Simulation summary

## isolated Fe adatom on Rh(111)
r²SCAN+rVV10 results
remark: this method missed its lab check on metal adatoms; the slab's magnetism may be an artefact
adsorption energy relative to the free atom (negative = bound): -4.272 eV

## cation–anion codoped Pca2₁ ZrO2 (La on 3.12% of cation sites, Cl on 1.56% of anion sites), stress-free, one quasi-random Zr31LaO63Cl cell, uniform polarization reversal with oxygen crossing the cation planes, through Pbcm
HSE06 on r²SCAN+rVV10 geometries results
remark: not checked against measurements
polarization reversal barrier: 156.9 meV per formula unit

## bare Ge(100), with buckled dimers (p(2×2)), O atom (bonded to C) of intact adsorbed CO, coverage 0.78 per nm²
PBEsol ΔSCF on r²SCAN+rVV10 geometries results
remark: not checked against measurements; less sure, as electrons probably drifted into a level that the hole pulls down
ΔBE(O 1s) vs. O bonded to C in CO(g): -4.60 eV

## bare (0001) surface of β-Si3N4 in a reconstructed form, one impact of a neutral 50 eV Ar atom, incident along the normal, on a line that passes 0.67 Å from N 0.5 Å below the top and 1.64 Å from Si 0.9 Å below the top, slab at 0 K, at the moment of the greatest force on the projectile
r2SCAN meta-GGA results
remark: not checked against measurements; one trajectory, not a mean
potential energy V (zero for the slab at rest with the projectile far away): 9.83 eV